Calculated properties

rVV10 run on trigonal WSnTe4 [P3m1, no. 156] finished: E_form = 0.16 eV per atom
PBE+D3(BJ) run on post-perovskite MgGeO3 [Cmcm] (remark: doubtful: it includes the strain energy of another functional's geometry) finished: E_form = -2.11 eV per atom; vs expt.: MgGeO3 (phase not stated): formation enthalpy = -1208.3 kJ/mol (298 K)
GGA-PBE run on trigonal MnZnSe2 [P3m1, no. 156], (11-20)-plane biaxial strain: -2.4% finished: maximum site-projected spin moment = 4.225 μ_B
PBE+D3(BJ) run on SnGeO4 [P-421m], +1.5% shear strain between [001] and [110] finished: calculated Eg^dir = 0.774 eV
GGA-PBEsol run on trigonal Sn5Si3 [P3m1, no. 156], (0001)-plane biaxial strain: +0.75% finished: lattice parameter along the a axis = 4.329 Å, unit-cell edge length c = 14.22 Å, density ρ = 4.878 g/cm3, mean nearest-neighbor separation = 2.592 Å, distance from tin to the closest atom in its first coordination shell = 2.608 Å, first-shell Sn bond distance (max.) = 2.825 Å
GGA-PBE run on TiNb3Ru4 [Cmmm], +2% uniaxial strain along [100], other dimensions held finished: DOS within ~0.2 eV of EF = 1.054 states/eV per atom, E(ε) − E(0) = 6.092 meV/atom, tension-positive uniaxial stress = 6.360 GPa
GGA-PBEsol run on orthorhombic TiVSi2 [Pmmm, no. 47] finished: E_form = -0.50 eV per atom
GGA-PBEsol run on rhombohedral Ti2CO [R-3m, no. 166], (11-20)-plane biaxial strain: -1% finished: lattice strain Δd/d0 of the (11-20) planes = 0.636 %
r²SCAN run on cinnabar-type mercury(II) selenide [P3221, no. 154] finished: calculated band gap Eg = 0.89 eV; vs expt.: HgSe (F-43m): band gap = 0.0 eV (zero-gap material)
DFT-LDA run on hexagonal Ti2Nb3N5 [P-6m2, no. 187], (0001)-plane biaxial strain: +0.8% finished: DOS within ~0.2 eV of EF = 0.494 states/eV per atom, E(ε) − E(0) = 2.791 meV/atom, mean biaxial stress (tension positive) = 5.785 GPa
PET-OMAD-S (machine-learned potential) run on monoclinic ZrSi2O6 [C2, no. 5], uniaxial strain ε = -2% along [100] finished: E(ε) − E(0) = 1.049 meV/atom, tension-positive uniaxial stress = -1.097 GPa
DFT-LDA run on trigonal Al2AsP [P3m1, no. 156] finished: ΘD (elastic) = 450.2 K